Simulation summary

According to DFT (r2SCAN), an H atom (neighbours Zn at 1.84 Å (which has 4 O), In at 2.00 Å (5 O), In at 2.07 Å (4 O); nearest O at 2.53 and 2.76 Å; H at 2.19 Å) at an O vacancy holding two H (charge 0; as two H on metals; the missing O was bonded to 2 In, 1 Ga and 1 Zn; nearest metals Zn at 2.0 Å, Ga at 2.4 Å, In at 2.5 Å, In at 2.5 Å and Ga at 3.3 Å) in low-density amorphous InGaZnO4 (4.75 g/cm³) (remark: such values missed their lab check, which had only other elements; a learned potential made the glass; the sign means little, as η is near 1) has a ²H NMR quadrupolar coupling parameter C_Q of -0.034 MHz and a quadrupole asymmetry parameter η of 0.94.